Simulation summary

We ran r2SCAN-L on InLaPd₂ (R3̄m, rhombohedral) and found that its optical reflectance for 589 nm light is 45.32 %, its index of refraction at 589 nm is 2.018, its k (589 nm) is 2.378, its index of refraction at 193 nm is 1.398 and its k (193 nm) is 1.676.

We ran r2SCAN meta-GGA on MoCo₅ (Cmmm, orthorhombic) (in the FeCo₅ lattice) and found that its aggregate compressional wave velocity V_P is 6.460 km s⁻¹, its polycrystalline transverse sound velocity is 3.481 km s⁻¹ and its Debye temperature from elastic constants is 520.5 K.

When NaLiTa₂O₆ (R3, rhombohedral) (ordered R3 structure with 23% unlike-atom pairs) is calculated with SevenNet-l3i5+D3(BJ) (machine-learned potential), the E_rel (reference: R3 ordering, 100% unlike pairs) is 185.8 meV atom⁻¹.

We ran SG4 on Sr₂CoGe (R3m, rhombohedral) (remark: doubtful) and found that its average Fermi velocity is 2.612 10⁵ m/s.